Calculated properties

wurtzite ZnO with Sc on 4.17% of the cation sites and compensating vacancies on 2.08% of the cation sites (stress-free, one quasi-random Zn45Sc2O48 cell) was studied in DFT (LDA) (remark: not checked against measurements), where its static k value perpendicular to the c-axis at fixed strain equals 9.23 and its ε_zz (static, z ∥ c) at constant strain equals 12.61.

the gas-phase dissociative electron attachment e⁻ + SiMe2I → SiMeI + CH3⁻ was studied in B2GP-PLYP-D3(BJ)//ωB97X-D3(BJ) (remark: not checked against measurements), where its minimum energy thermochemically required for the reaction at 0 K equals 2.46 eV.